Simulation summary

- CdSiN₂ [Pna2₁]: r²SCAN+U, scaled to measurement photoluminescence (PL) emission energy of divalent manganese from r2SCAN with a Hubbard U correction 2.27 eV
- Ta₄Nb₄Ru [C2/m], (113̄) slab: DFT (r2SCAN) vacuum work function 4.6 eV
- 2H-SiC [P63mc], interstitial Ga: the study of a defect (r²SCAN, against HSE06's band edges) defect formation enthalpy at mid-gap E_F under the growth conditions most favourable to the defect 9.02 eV, interstitial formation energy at mid-gap (elemental reference) 9.02 eV
- Ti2Ta3Mo4 [I4/mmm], (112) surface: DFT (LDA) E_surf 2.9 J/m^2